Simulation summary

hydroxylated monoclinic HfO<sub>2</sub>(-111) surface (2.3 terminal OH/nm², 2.3 bridging OH/nm²), surface Hf atom (bonded to 6 O and H; 1.6 Å below the adsorbate-free surface's top heavy atom; one of 2 alike) beside intact adsorbed BH3, 0.76 nm⁻² coverage by HSE06 ΔSCF on r2SCAN+rVV10 geometries (remark: its lab check passed, but had no case like this; its calibration, in a metal, may not carry over; less sure for a transition metal in a compound) => core-level Hf 4f7/2 binding energy (from the vacuum level of the adsorbate-free surface, calibrated to one measured line) 21.60 eV